First-principles data

[WC] V2AlC MAX phase in P6_3/mmc, point defect Cu_{Al}, 12.5% Cu: density of states within about 0.4 eV of the Fermi level = 0.568 states/eV per atom
[DFT-r2SCAN] tetragonal Hf4NiGe in I422, point defect Ge_{Ni}^{0}, 24-atom cell: density of states within about 0.4 eV of the Fermi level = 0.867 states/eV per atom
[DFT-r2SCAN] orthorhombic Pd5Ag3 in Cmmm: density of states within about 0.4 eV of the Fermi level = 0.785 states/eV per atom, shear modulus (Hill average) = 43.73 GPa, Young's modulus (Hill average) = 119.5 GPa, Poisson's ratio (Hill average) = 0.367, longitudinal speed of sound in a polycrystal = 4.290 km/s, transverse speed of sound in a polycrystal = 1.967 km/s
[DFT (LDA)] tetragonal Ti2CrSi2 in P4/mbm: density of states within about 0.4 eV of the Fermi level = 0.610 states/eV per atom
[DFT-HSE06] hexagonal Hf5TiN6 in P-6m2, point defect Ti_{Hf}^{0} (site 1 of 3), 48-atom cell: density of states within about 0.4 eV of the Fermi level = 0.205 states/eV per atom
[DFT-r2SCAN] trigonal U4ReOsAl6 in P-3m1: density of states within about 0.4 eV of the Fermi level = 0.819 states/eV per atom, spin polarisation near the Fermi level = 59.12 %, largest spin moment on one atom = 2.505 μB
[DFT-HSE06] Ag7In in Fm-3m, Zn substituting for In, 1 in 4: density of states within about 0.4 eV of the Fermi level = 0.211 states/eV per atom
[AM05] trigonal PtPd3Te8 in P-3m1, point defect In_{Pd} (site 2 of 2), 1 in 9: density of states within about 0.4 eV of the Fermi level = 0.451 states/eV per atom
[DFT-PBEsol] trigonal NbSi4C5 in P3m1: density of states within about 0.4 eV of the Fermi level = 0.238 states/eV per atom
[BEEF-vdW] cubic HfCoNiIn in F-43m: density of states within about 0.4 eV of the Fermi level = 0.766 states/eV per atom, spin polarisation near the Fermi level = -13.59 %, largest spin moment on one atom = 0.740 μB
[DFT-HSE06] rhombohedral PtNi2Si3 in R3m: density of states within about 0.4 eV of the Fermi level = 0.326 states/eV per atom
[r2SCAN+SOC] trigonal Ba3Sn2BiO9 in P-3m1, point defect V_{Ba}^{0} (site 2 of 2), 30-atom cell (remark: doubtful: the average over energy may be far from the value at the Fermi level itself, and can even change the other way): density of states within about 0.4 eV of the Fermi level = 0.253 states/eV per atom
[SCAN+rVV10] trigonal Ba9Bi2AsO3 in P-3m1: density of states within about 0.4 eV of the Fermi level = 0.529 states/eV per atom
[r2SCAN+SOC] tetragonal Pb2TiNbO6 in P4/mmm: density of states within about 0.4 eV of the Fermi level = 0.314 states/eV per atom
[optB88-vdW] cubic NaReF6 in Fm-3m, point defect W_{Re}, 1 in 4: density of states within about 0.4 eV of the Fermi level = 0.582 states/eV per atom, spin polarisation near the Fermi level = 64.50 %, net spin moment of the cell = 6.443 μB, largest spin moment on one atom = 1.523 μB
[r2SCAN-L] orthorhombic MgAl3Sc2Cd2 in Immm: density of states within about 0.4 eV of the Fermi level = 0.493 states/eV per atom
[DFT (LDA)] rhombohedral MnPdTe2 in R3m: density of states within about 0.4 eV of the Fermi level = 0.529 states/eV per atom, spin polarisation near the Fermi level = 23.59 %, largest spin moment on one atom = 3.764 μB
[DFT-HSE06] Hf5NbN6 in P-6m2, neutral Nb vacancy, 48-atom cell: density of states within about 0.4 eV of the Fermi level = 0.211 states/eV per atom
[vdW-DF] orthorhombic NbW3Se8 in Imm2, point defect Fe_{W} (site 1 of 2), 1 in 6: density of states within about 0.4 eV of the Fermi level = 0.132 states/eV per atom
[DFT-HSE06] NiCo2Se4 in I41/amd: density of states within about 0.4 eV of the Fermi level = 0.380 states/eV per atom
[DFT-PBEsol] rhombohedral Co3AsO8 in R-3m, point defect Te_{As}, 1 in 4: density of states within about 0.4 eV of the Fermi level = 0.700 states/eV per atom, spin polarisation near the Fermi level = -53.69 %, net spin moment of the cell = 6.996 μB, largest spin moment on one atom = 0.488 μB
[HSE12] D8m Mo5Si3: density of states within about 0.4 eV of the Fermi level = 0.412 states/eV per atom
[DFT-PBEsol] orthorhombic YScIn2N4 in Cmmm, point defect P_{N} (next to 4 In, 1 Sc and 1 Y), 1 in 16: density of states within about 0.4 eV of the Fermi level = 0.097 states/eV per atom
[DFT-r2SCAN] triclinic Ag7Cu in P-1, point defect V_{Ag}^{0} (site 4 of 4), 24-atom cell (remark: doubtful: the k-mesh, or the interpolation on it, may be too coarse): density of states within about 0.4 eV of the Fermi level = 0.243 states/eV per atom
[DFT-HSE06] monoclinic LaY3Ru4Pb4Si4 in Cm: density of states within about 0.4 eV of the Fermi level = 0.300 states/eV per atom, energy of mixing from LaRuPbSi and YRuPbSi in the P21/m structure = 6.682 meV/atom
[DFT (LDA)] Sr3Hg2Sn2 in Immm: density of states within about 0.4 eV of the Fermi level = 0.470 states/eV per atom
[DFT-HSE06] orthorhombic Mo5Cr3N8 in Pmm2, point defect B_{i}^{0}, 32-atom cell: density of states within about 0.4 eV of the Fermi level = 0.203 states/eV per atom, spin polarisation near the Fermi level = 27.53 %, net spin moment of the cell = 10.18 μB, largest spin moment on one atom = 2.734 μB
[BEEF-vdW] trigonal HfPd2Te6 in P-3m1: density of states within about 0.4 eV of the Fermi level = 0.516 states/eV per atom
[DFT-HSE06] triclinic Y2Nb2C3 in P-1, point defect N_{i}^{0}, 35-atom cell: density of states within about 0.4 eV of the Fermi level = 0.307 states/eV per atom
[DFT (LDA)] CaPdZn11 in P-1, Ag substituting for Zn (next to 1 Ca, 1 Pd and 12 Zn), 1 in 22: density of states within about 0.4 eV of the Fermi level = 0.337 states/eV per atom
[rev-vdW-DF2] tetragonal ZrWO4 in I4_1/amd, point defect Ne_{i}^{0}, 24-atom cell: density of states within about 0.4 eV of the Fermi level = 0.634 states/eV per atom
[DFT-PBEsol] AgP2VS6, point defect Mg_{P} in a sheet, 1 in 4 (remark: not the ground state; doubtful: the moment doesn't fit the electron count, so bands are partly filled on this k-mesh): density of states within about 0.4 eV of the Fermi level = 0.334 states/eV per atom, spin polarisation near the Fermi level = 23.03 %, net spin moment of the cell = 2.329 μB, largest spin moment on one atom = 1.243 μB